Simulation summary

amorphous InGaZnO4 (cooled at 270 K/ps), In atom (bonded to 6 O at 2.10 to 2.56 Å), defect-free, quenched sample 1 by HSE06 on r2SCAN geometries (remark: such values missed their lab check, which had only other elements; a learned potential made the glass) => QCC C_Q for In-115 180 MHz